DFT results

formula & space group & case & theory & bulk modulus [GPa] \\
\hline
B5P2AsSb2 & R3m & R3m order with 12% unlike pairs & PET-OMAD-S (machine-learned potential) & 129 \\